DFT results

r²SCAN+rVV10 run on polar o-phase (Pca21) Hf₀.₅Zr₀.₅O₂ (111) layer between two grounded Pt (111) contacts, 4 cation planes thick, ordered alloy, fcc Pt strained to fit the film, abrupt single-domain model, polarization counted from cubic fluorite, at the interface that the polarization points away from (remark: not checked against measurements; an electrode reconstructed) finished: area-normalised count of contacts from film zirconium to electrode platinum = 11.0 per nm², shortest Zr(film)–Pt(electrode) distance = 3.08 Å, mean contact distance between the film's zirconium and the electrode's platinum atoms = 3.41 Å